First-principles data

With RPBE ΔSCF on r2SCAN+rVV10 geometries, we obtain for an N atom (bonded to 2 C and Hf, and to Cu of the surface; one of 3 alike) of intact adsorbed HfCp(NMe2)3 on bare Cu(100) (coverage 0.99 per nm²) (remark: its lab check passed, but had no case like this) a N 1s core-level binding energy relative to E<sub>F</sub> (calibrated against one experimental peak) of 398.78 eV.

Calculations on a surface N atom (bonded to 2 Ta, and to Si of the adsorbate; 1.2 Å above the adsorbate-free surface's top heavy atom) beside reacted SiCl2 (split into ClSi (on N and Ta) and Cl (on Ta)) on clean c-TaN(100) with a distorted structure (at a coverage of 0.65/nm²) with PBEsol ΔSCF on r2SCAN+rVV10 geometries (remark: its lab check passed, but had no case like this; the thin slab distorts; the surface is metastable, as it has a lower form; includes a rearrangement of the slab; the slab is probably too thin, so it may be 0.4 eV off; other products may be lower) yield a N 1s core-level binding energy relative to E<sub>F</sub> (calibrated against one experimental peak) of 396.40 eV and a XPS chemical shift of N 1s from the substrate component of -2.23 eV.

Calculations on an N atom (bonded to 1 Si at 1.86 Å and 5 Ti at 2.10 to 2.45 Å; bonded to the added Si; 0.9 Å into the electrode from the electrode's outer plane that the polarization points towards) at Si on Ti's site (in the electrode's outer plane that the polarization points towards) in a stack of orthorhombic Hf<sub>0.5</sub>Zr<sub>0.5</sub>O<sub>2</sub> sandwiched between two TiN(111) electrodes with 5.6 extra O/nm² with LAK ΔSCF on r2SCAN geometries (remark: atoms' shifts narrowly missed their lab check; one small model of the interface; the oxide has a head-to-head domain wall) yield a Fermi-level-referenced N 1s binding energy (calibrated with one measured line) of 397.50 eV and a N 1s BE shift vs. the mean BE inside the defect-free electrode of 0.60 eV.

Calculations on an N atom (in C8H24N4Ta; bonded to 2 C and Ta; one of 3 alike) of the adsorbed product of the step O-H* + Ta(NMe2)5 → O-Ta(NMe2)4* + HNMe2 on amorphous HfO2 with 6.7 OH per nm² (coverage 0.84 per nm²) with HSE06 ΔSCF on r2SCAN+rVV10 geometries (remark: its lab check passed, but had no case like this; one small patch, and a learned potential made the glass; the product may have lower forms) yield a binding energy E<sub>b</sub> of the nitrogen 1s level with respect to the vacuum level of the surface without adsorbates (calibrated to one measured line) of 402.81 eV.

Calculations on a surface N atom (bonded to H and Ti, and to N of the adsorbate; 1.1 Å above the adsorbate-free surface's top heavy atom) beside adsorbed atomic N on NH-terminated TiN(111) (1 ML of NH on the sites of the next N layer) (at a coverage of 1.08/nm²) with PBEsol ΔSCF on r2SCAN+rVV10 geometries (remark: its lab check passed, but had no case like this; an idealized termination; a bond of the surface opens) yield a N 1s core-level binding energy relative to E<sub>F</sub> (calibrated against one experimental peak) of 397.81 eV and a XPS chemical shift of N 1s from the substrate component of 0.38 eV.

Calculations on an N atom (bonded to 2 C and Hf, and to Si of the surface) of intact adsorbed HfCp(NMe2)3 on F-covered Si(100)-p(2×1) with all dimers doubly occupied (one F per dimer Si) (at a coverage of 0.85/nm²) with HSE06 ΔSCF on r2SCAN+rVV10 geometries (remark: its lab check passed, but had no case like this; partly dissociated, with a bond stretched by over 18%; at best metastable, as a reacted form is lower) yield a binding energy E<sub>b</sub> of the nitrogen 1s level with respect to the vacuum level of the surface without adsorbates (calibrated to one measured line) of 405.04 eV.

With HSE06 ΔSCF on r2SCAN+rVV10 geometries, we obtain for an N atom (in a molecule with no bond to the surface; bonded to 3 C and Al) of intact adsorbed AlH3(NMe3) on α-cristobalite SiO<sub>2</sub>(101) slab with single (Q3) silanols at a coverage of 4.9 nm⁻² (at a coverage of 0.61/nm²) (remark: its lab check passed, but had no case like this) a binding energy E<sub>b</sub> of the nitrogen 1s level with respect to the vacuum level of the surface without adsorbates (calibrated to one measured line) of 406.81 eV.

With PBEsol ΔSCF on r2SCAN+rVV10 geometries, we obtain for an N atom (bonded to H and 2 C, and to Ti of the surface) of intact adsorbed HNMe2 on clean anatase TiO<sub>2</sub>(101) (at a coverage of 0.86/nm²) a binding energy E<sub>b</sub> of the nitrogen 1s level with respect to the vacuum level of the surface without adsorbates (calibrated to one measured line) of 405.44 eV.

Calculations on an N atom (bonded to 2 C and Hf) of intact adsorbed Hf(NEtMe)4 on pristine (0001) facet of β-phase Si<sub>3</sub>N<sub>4</sub> (at a coverage of 0.67/nm²) with PBEsol ΔSCF on r2SCAN+rVV10 geometries (remark: its lab check passed, but had no case like this; the surface is metastable, as it has a lower form; partly dissociated, with a bond stretched by over 18%) yield a binding energy E<sub>b</sub> of the nitrogen 1s level with respect to the vacuum level of the surface without adsorbates (calibrated to one measured line) of 403.47 eV and a XPS chemical shift of N 1s from the substrate component of 0.66 eV.

Calculations on an N atom (in C4H12N2Ti; bonded to 2 C and Ti; accepting an H bond from O; one of 2 alike) of the adsorbed product of the step O-H* + O-Ti(NMe2)3* → (O)2Ti(NMe2)2* + HNMe2 (earlier: Ti(NMe2)4 binds at O-H and loses NMe2 as HNMe2) on hydroxylated (0001) surface of hexagonal La<sub>2</sub>O<sub>3</sub> with 10.0 OH groups per nm² (at a coverage of 0.83/nm²) with r2SCAN ΔSCF on r2SCAN+rVV10 geometries (remark: its lab check passed, but had no case like this; one of several forms of this termination; the surface is metastable, as it has a lower form; the product may have lower forms; a little less sure, as it converged slowly) yield a binding energy E<sub>b</sub> of the nitrogen 1s level with respect to the vacuum level of the surface without adsorbates (calibrated to one measured line) of 401.57 eV.

With RPBE ΔSCF on r2SCAN+rVV10 geometries, we obtain for an N atom (bonded to 2 C and Mo, and to Mo of the surface; one of 3 alike) of intact adsorbed Mo(NMe2)4 on uncovered (110) face of molybdenum (at a coverage of 0.89/nm²) (remark: its lab check passed, but had no case like this; partly dissociated, with a bond stretched by over 18%) a N 1s core-level binding energy relative to E<sub>F</sub> (calibrated against one experimental peak) of 398.50 eV.

With r2SCAN ΔSCF on r2SCAN+rVV10 geometries, we obtain for an N atom (in C3H8N; bonded to 2 C, and to Al of the surface) of reacted Hf(NEtMe)4 (split into C9H24HfN3 (on Al and N) and C3H8N (on Al)) on clean (10-10) surface of AlN (at a coverage of 0.59/nm²) (remark: its lab check passed, but had no case like this; other products may be lower) a binding energy E<sub>b</sub> of the nitrogen 1s level with respect to the vacuum level of the surface without adsorbates (calibrated to one measured line) of 402.74 eV, a XPS chemical shift of N 1s from the substrate component of 1.63 eV, a N 1s initial-state shift vs. the substrate line of 1.30 eV and a N 1s core-level shift from the substrate line (final-state part only) of 0.33 eV.